Calculations on HfMoS₃Te [P3m1] (under 4 GPa) with r2SCAN+D3(BJ) yield a relative change in volume ΔV/V_0 of -7.377 %. Calculations on KAlGeO₄ [I4̄] with PBEsol+D3(BJ) yield a directionally averaged hole effective mass (harmonic mean) of 4.035 m₀. With r2SCAN+SOC, we obtain for YPt₂Ag [I4/mmm] a cell volume per atom of 18.1 Å³/atom. Calculations on RhCuAl2 [Pmmm] (on the lattice of AgCuAl2) with r2SCAN meta-GGA yield a N(E) within ~0.2 eV of E_F of 0.325 states/eV per atom and a mean carrier speed at the Fermi energy of 7.940 10⁵ m/s. With HSE06 hybrid DFT, we obtain for RbSc2F7 [Cmmm] a calculated energy band gap of 8.28 eV. With DFT (PBEsol), we obtain for K₂Ag₂ThS₄ [C2/m] (remark: doubtful) a directionally averaged hole effective mass (harmonic mean) of 0.802 m₀. Calculations on InZrCu₄ [F4̄3m] with DFT (PBEsol) yield a formation energy per atom of -0.16 eV atom⁻¹. With DFT (PBEsol), we obtain for Ba2Ca2Zn2BiAs3 [Cm] a highest phonon frequency at q = 0 for the cell used in the calculation of 227.7 cm^-1 and an energy relative to the composition-weighted average of BaCaZnBi₂ and BaCaZnAs₂ in their Cmc21 forms of 23.51 meV per atom. With MACE-MPA-0 (machine-learned potential), we obtain for In2ICl [C2/m] (remark: doubtful: it relaxed to a cell whose proportions differ from the given one's by over 8%) a formation energy per atom of -0.67 eV atom⁻¹. With r2SCAN meta-GGA, we obtain for HgF₂ [Pnma] (uniaxial strain ε = +1% along [100]) a calculated energy band gap of 1.35 eV. Calculations on In₃GaP₂Sb₂ [C2] with r2SCAN meta-GGA yield a lowest optical-branch frequency at the BZ center (negative for an imaginary mode) of 54.49 cm^-1. Calculations on VCu₃ [Pm3̄m] with rSCAN yield a magnetization M of 0.83 Bohr magnetons per atom. With DFT (PBEsol), we obtain for RuCu8 [I4/mmm] a cell volume per atom of 11.6 Å³/atom. Calculations on CdMg3O4 [Cmmm] with DFT (PBEsol) (remark: without LO-TO splitting) yield an ω_max(Γ) of 569 cm^-1. With rVV10, we obtain for hexagonal GaTe [P6₃/mmc] a lowest optical-branch frequency at the BZ center (negative for an imaginary mode) of 17.03 cm^-1. With PET-MAD-S 1.6 (machine-learned potential), we obtain for W₂TiSiC₄ [P3m1] an incompressibility of 204 GPa. Calculations on Cu₂InGaSe₄ [I4̄] with r2SCAN0 yield a calculated energy band gap of 3.04 eV. Calculations on Ga₂AlP₂As [I4̄m2] (biaxially strained by -0.75% in the (001) plane) with DFT-LDA yield a calculated minimum vertical band gap of 1.420 eV. Calculations on cubic CsCdCl₃ (biaxially strained by +3% in the (001) plane) with DFT (PBEsol) yield a lowest optical-branch frequency at the BZ center (negative for an imaginary mode) of 41.09 cm^-1. Calculations on Zr₂TiMo₃N₆ [P312] with DFT (PBEsol) (remark: without LO-TO splitting) yield an ω_max(Γ) of 625 cm^-1. With rVV10+SOC, we obtain for Mg2Cd2STe3 [Pmm2] an incompressibility of 39 GPa. With PET-MAD-S 1.6 (machine-learned potential), we obtain for CsLi2Bi [Pmmn] an elastic Debye temperature θ_D of 155.6 K. Calculations on Ca₂VO₃ [Immm] (uniaxial strain ε = -1.6% along [010]) with HSE06 hybrid DFT yield a magnetization M of 0.00 Bohr magnetons per atom. With r2SCAN meta-GGA, we obtain for HfVTa₄Nb₄ [P1̄] a N(E) within ~0.4 eV of E_F of 1.347 states/eV per atom, a Hill shear modulus of 46.44 GPa, a VRH Young's modulus of 128.1 GPa, a highest phonon frequency at q = 0 for the cell used in the calculation of 191.9 cm^-1, an energy relative to the composition-weighted average of VTa₂Nb₂ and HfTa₂Nb₂ in their C2/m forms of 2.212 meV per atom and a VRH Poisson's ratio of 0.379.